Simulation summary

tetragonal SrCaCd (No. 129) was studied in PET-MAD-S 1.6 (machine-learned potential), where its elastic constant C44 equals 11.86 GPa and its Poisson's ratio (Hill average) equals 0.329.
Within PET-OMAD-S (machine-learned potential), tetragonal MgBeGe2As4 (No. 82) is found to have an elastic constant C44 of 39.69 GPa, a Poisson's ratio (Hill average) of 0.287, a longitudinal speed of sound in a polycrystal of 4.763 km/s, a transverse speed of sound in a polycrystal of 2.603 km/s and an elastic Debye temperature of 308.1 K.
LaTiGaGe2 (I-4m2) was studied in PBEsol, where its elastic constant C44 equals 32.02 GPa, its Drude plasma energy (mean over directions) equals 2.027 eV, its Drude plasma energy (in the basal plane) equals 2.068 eV, its Drude plasma energy (along c) equals 1.943 eV, its resistivity times mean free path, ρλ (mean over directions) equals 31.30 10⁻¹⁶ Ω m² and its resistivity times mean free path, ρλ (in the basal plane) equals 30.51 10⁻¹⁶ Ω m².
Within PBEsol, trigonal GaB2P2Sb (No. 156) is found to have an elastic constant C44 of 72.89 GPa, a Poisson's ratio (Hill average) of 0.206, a Vickers hardness (empirical estimate) of 11.97 GPa, a longitudinal speed of sound in a polycrystal of 6.803 km/s, a transverse speed of sound in a polycrystal of 4.140 km/s and an elastic Debye temperature of 535.3 K.
Within PET-MAD-S 1.6+D3(BJ) (machine-learned potential), rhombohedral LaH2Br (No. 166) is found to have an elastic constant C44 of 10.63 GPa and a Poisson's ratio (Hill average) of 0.237.
Within PET-OMat-S (machine-learned potential), Au8Sn (I4/mmm) is found to have an elastic constant C44 of 4.83 GPa, a Poisson's ratio (Hill average) of 0.474, a longitudinal speed of sound in a polycrystal of 2.719 km/s, a transverse speed of sound in a polycrystal of 0.606 km/s and an elastic Debye temperature of 77.87 K.
rhombohedral PbGe4S2Se3 (No. 160) was studied in PET-OMat-S (machine-learned potential), where its elastic constant C44 equals 23.66 GPa, its Poisson's ratio (Hill average) equals 0.265, its longitudinal speed of sound in a polycrystal equals 3.309 km/s, its transverse speed of sound in a polycrystal equals 1.871 km/s and its elastic Debye temperature equals 214.9 K.
Within MACE-MPA-0 (machine-learned potential), CaMg2P2 (P-3m1) is found to have an elastic constant C44 of 44.92 GPa, a Poisson's ratio (Hill average) of 0.236, a longitudinal speed of sound in a polycrystal of 7.149 km/s, a transverse speed of sound in a polycrystal of 4.203 km/s and an elastic Debye temperature of 498.6 K.
Within SevenNet-0 (machine-learned potential), trigonal CaZrP2O8 (No. 164) is found to have an elastic constant C44 of 34.78 GPa, a Poisson's ratio (Hill average) of 0.292, a longitudinal speed of sound in a polycrystal of 5.829 km/s, a transverse speed of sound in a polycrystal of 3.157 km/s and an elastic Debye temperature of 437.6 K.
Within BLYP, tetragonal Ba2MgTe2Cl2 (No. 139) is found to have an elastic constant C44 of -3.76 GPa.
tetragonal LaRu2GeSi (No. 107) was studied in PET-OMat-S (machine-learned potential), where its elastic constant C44 equals 64.78 GPa, its Poisson's ratio (Hill average) equals 0.264, its longitudinal speed of sound in a polycrystal equals 5.141 km/s, its transverse speed of sound in a polycrystal equals 2.913 km/s and its elastic Debye temperature equals 364.7 K.
rhombohedral MgAl2HfO6 (No. 146) was studied in MACE-MPA-0 (machine-learned potential), where its elastic constant C44 equals 85.99 GPa, its Poisson's ratio (Hill average) equals 0.266, its longitudinal speed of sound in a polycrystal equals 7.060 km/s, its transverse speed of sound in a polycrystal equals 3.984 km/s and its elastic Debye temperature equals 612.5 K.
Within MACE-MPA-0 (machine-learned potential), MoPtNi2 (I-4m2) is found to have an elastic constant C44 of 136.2 GPa, a Poisson's ratio (Hill average) of 0.329, a longitudinal speed of sound in a polycrystal of 5.660 km/s, a transverse speed of sound in a polycrystal of 2.860 km/s and an elastic Debye temperature of 404.1 K.
Within PET-MAD-S 1.6 (machine-learned potential), trigonal AgIn2GaF6 (No. 164) is found to have an elastic constant C44 of 1.57 GPa and a Poisson's ratio (Hill average) of 0.229.
rhombohedral NaLaHfSnO6 (No. 146) was studied in PBEsol, where its elastic constant C44 equals 58.43 GPa, its highest zone-centre vibration of the computed cell equals 770.7 cm⁻¹, its energy of mixing from NaLaSn2O6 and NaLaHf2O6 in the R3 structure equals -10.86 meV/atom, its Poisson's ratio (Hill average) equals 0.305, its longitudinal speed of sound in a polycrystal equals 5.779 km/s and its transverse speed of sound in a polycrystal equals 3.060 km/s.
tetragonal La3AuGa2 (No. 123) was studied in PBEsol, where its elastic constant C44 equals 29.66 GPa, its Drude plasma energy (mean over directions) equals 3.862 eV, its Drude plasma energy (in the basal plane) equals 3.639 eV, its Drude plasma energy (along c) equals 4.273 eV, its resistivity times mean free path, ρλ (mean over directions) equals 15.19 10⁻¹⁶ Ω m² and its resistivity times mean free path, ρλ (in the basal plane) equals 18.09 10⁻¹⁶ Ω m².
calcite-type InBO3 was studied in r2SCAN, where its elastic constant C44 equals 72.46 GPa, its highest zone-centre vibration of the computed cell equals 1226 cm⁻¹, its Poisson's ratio (Hill average) equals 0.307, its longitudinal speed of sound in a polycrystal equals 7.112 km/s, its transverse speed of sound in a polycrystal equals 3.754 km/s and its elastic Debye temperature equals 570.0 K.
Within MACE-MPA-0 (machine-learned potential), rhombohedral Ca2PdAl3 (No. 166) is found to have an elastic constant C44 of 40.60 GPa, a Poisson's ratio (Hill average) of 0.245, a longitudinal speed of sound in a polycrystal of 5.743 km/s, a transverse speed of sound in a polycrystal of 3.337 km/s and an elastic Debye temperature of 403.5 K.
Within EAM (force field), NiAuAg2 (R3m) is found to have an elastic constant C44 of 30.23 GPa, a Poisson's ratio (Hill average) of 0.367, a longitudinal speed of sound in a polycrystal of 3.684 km/s, a transverse speed of sound in a polycrystal of 1.690 km/s and an elastic Debye temperature of 226.1 K.
tetragonal HfTiTaN3 (No. 107) was studied in MACE-MPA-0 (machine-learned potential), where its elastic constant C44 equals 86.17 GPa, its Poisson's ratio (Hill average) equals 0.323, its longitudinal speed of sound in a polycrystal equals 6.240 km/s, its transverse speed of sound in a polycrystal equals 3.191 km/s and its elastic Debye temperature equals 480.7 K.
Hf2RuPd (Fm-3m) was studied in HSE06, where its elastic constant C44 equals 68.52 GPa, its Poisson's ratio (Hill average) equals 0.379, its longitudinal speed of sound in a polycrystal equals 4.288 km/s, its transverse speed of sound in a polycrystal equals 1.895 km/s and its elastic Debye temperature equals 244.9 K.
trigonal InAl4BSb6 (No. 156) was studied in PBEsol, where its elastic constant C44 equals 25.42 GPa, its Poisson's ratio (Hill average) equals 0.283, its Vickers hardness (empirical estimate) equals 4.190 GPa, its longitudinal speed of sound in a polycrystal equals 4.401 km/s, its transverse speed of sound in a polycrystal equals 2.420 km/s and its elastic Debye temperature equals 264.0 K.
Within MACE-MPA-0 (machine-learned potential), In2AlAs2Sb (P3m1) is found to have an elastic constant C44 of 17.76 GPa, a Poisson's ratio (Hill average) of 0.317, a Vickers hardness (empirical estimate) of 3.073 GPa, a longitudinal speed of sound in a polycrystal of 3.920 km/s, a transverse speed of sound in a polycrystal of 2.030 km/s and an elastic Debye temperature of 218.7 K.
tetragonal ScAgF4 (No. 123) was studied in SevenNet-0 (machine-learned potential), where its elastic constant C44 equals 9.76 GPa, its Poisson's ratio (Hill average) equals 0.368, its longitudinal speed of sound in a polycrystal equals 5.017 km/s, its transverse speed of sound in a polycrystal equals 2.294 km/s and its elastic Debye temperature equals 325.6 K.
Within PET-MAD-S 1.6+D3(BJ) (machine-learned potential), trigonal Al3GaS4F4 (No. 156) is found to have an elastic constant C44 of 15.03 GPa, a highest zone-centre vibration of the computed cell of 822.9 cm⁻¹, an energy of mixing from GaSF and AlSF in the P3m1 structure of -1.454 meV/atom and a Poisson's ratio (Hill average) of 0.256.
tetragonal K2NaNbSe4 (No. 121) was studied in SevenNet-0 (machine-learned potential), where its elastic constant C44 equals 0.36 GPa and its Poisson's ratio (Hill average) equals 0.397.
Within PET-OMat-S (machine-learned potential), trigonal BaAl2Ge2O8 (No. 147) is found to have an elastic constant C44 of 23.62 GPa, a Poisson's ratio (Hill average) of 0.320, a longitudinal speed of sound in a polycrystal of 5.611 km/s, a transverse speed of sound in a polycrystal of 2.884 km/s and an elastic Debye temperature of 380.0 K.
tetragonal HfTaCu (No. 107) was studied in PET-MAD-S 1.6 (machine-learned potential), where its elastic constant C44 equals 72.85 GPa, its Poisson's ratio (Hill average) equals 0.393, its longitudinal speed of sound in a polycrystal equals 3.716 km/s, its transverse speed of sound in a polycrystal equals 1.563 km/s and its elastic Debye temperature equals 203.4 K.
tetragonal Sc2Ga (No. 139) was studied in MACE-MPA-0 (machine-learned potential), where its elastic constant C44 equals 53.12 GPa, its Poisson's ratio (Hill average) equals 0.293, its longitudinal speed of sound in a polycrystal equals 5.101 km/s, its transverse speed of sound in a polycrystal equals 2.758 km/s and its elastic Debye temperature equals 330.6 K.
rhombohedral TiNbC (No. 160) was studied in PET-OMAD-S (machine-learned potential), where its elastic constant C44 equals 28.30 GPa and its Poisson's ratio (Hill average) equals 0.358.
Within r2SCAN, cubic TiAuIn (No. 216) is found to have an elastic constant C44 of 57.09 GPa, a Poisson's ratio (Hill average) of 0.327, a longitudinal speed of sound in a polycrystal of 4.337 km/s, a transverse speed of sound in a polycrystal of 2.199 km/s and an elastic Debye temperature of 266.9 K.
Cu2RuBr6 (R-3) was studied in rVV10, where its elastic constant C44 equals 7.21 GPa, its largest spin moment on one atom equals 0.736 μB and its Poisson's ratio (Hill average) equals 0.344.